Calculated properties

TaWS4, sheet, +1.5% uniaxial strain in its plane, at right angles to a shortest lattice vector, other dimensions held by MACE-MPA-0 (machine-learned potential) -> strain-induced change in total energy 2.417 meV atom⁻¹, uniaxial stress (tension positive) 1.660 N/m
tetragonal In₂PAs in I4̄2d, uniaxial [001] strain of +1% by DFT-LDA -> strain-induced change in total energy 0.447 meV atom⁻¹, uniaxial stress σ (positive in tension) 0.547 GPa
hexagonal Zr₃O in P6₃22, biaxially strained by +1.5% in the (101̄0) plane, cell otherwise fixed by MACE-MPA-0 (machine-learned potential) -> strain-induced change in total energy 8.054 meV atom⁻¹, avg. in-plane stress (+ = tension) 4.527 GPa
orthorhombic Al₅Nb₃ in Pmmm, (001) in-plane biaxial strain of +0.75% by PET-OMat-S (machine-learned potential) -> strain-induced change in total energy 1.160 meV atom⁻¹, avg. in-plane stress (+ = tension) 1.457 GPa
monoclinic SnGe₂N₄ in P2₁/m, (100) in-plane biaxial strain of -0.5% by MACE-MPA-0 (machine-learned potential) -> strain-induced change in total energy 0.552 meV atom⁻¹, avg. in-plane stress (+ = tension) -1.259 GPa
Cd4S2SeTe in Cm, +3% uniaxial strain along [010] by SevenNet-0 (machine-learned potential) -> strain-induced change in total energy 2.612 meV atom⁻¹, uniaxial stress σ (positive in tension) 0.946 GPa
HfSeTe, sheet, +0.75% in-plane biaxial strain by MACE-MPA-0 (machine-learned potential) -> strain-induced change in total energy 0.949 meV atom⁻¹, average in-plane stress (tensile positive) 0.453 N/m
cohenite (Fe₃C), uniaxial [001] strain of -1% by SevenNet-0 (machine-learned potential) -> strain-induced change in total energy 0.518 meV atom⁻¹, uniaxial stress σ (positive in tension) -1.720 GPa
SnO, sheet, +1% in-plane biaxial strain by DFT (PBEsol) -> strain-induced change in total energy 1.339 meV atom⁻¹, average in-plane stress (tensile positive) 0.741 N/m
orthorhombic Ta₂O₅ in Cmmm, (001) in-plane biaxial strain of +0.75% by r2SCAN meta-GGA -> strain-induced change in total energy 2.873 meV atom⁻¹, avg. in-plane stress (+ = tension) 4.371 GPa
orthorhombic Ga₂ZnSe₄ in Ama2, (001) in-plane biaxial strain of -1% by DFT (PBEsol) -> strain-induced change in total energy 1.151 meV atom⁻¹, avg. in-plane stress (+ = tension) -0.681 GPa
D023 ZrAl3 in I4/mmm, -2% biaxial strain in the (001) plane by EAM (force field) -> strain-induced change in total energy 2.147 meV atom⁻¹, avg. in-plane stress (+ = tension) -1.121 GPa
monoclinic GaInO₃, (001) in-plane biaxial strain of -0.8% by DFT (PBEsol) -> strain-induced change in total energy 1.543 meV atom⁻¹, avg. in-plane stress (+ = tension) -2.222 GPa
monoclinic Pd₂Pt₂GeSi in Cm, uniaxial [010] strain of +2.4% by PET-MAD-S 1.6 (machine-learned potential) (remark: doubtful) -> strain-induced change in total energy 3.626 meV atom⁻¹, uniaxial stress σ (positive in tension) 3.123 GPa
monoclinic AlGa₃In₄N₈ in Pm, (001) in-plane biaxial strain of +1% by PET-OMAD-S (machine-learned potential) -> strain-induced change in total energy 1.925 meV atom⁻¹, avg. in-plane stress (+ = tension) 2.364 GPa
trigonal MgGeN₂ in P3m1, uniaxial [0001] strain of +3% by TPSS -> strain-induced change in total energy 5.828 meV atom⁻¹, uniaxial stress σ (positive in tension) 7.487 GPa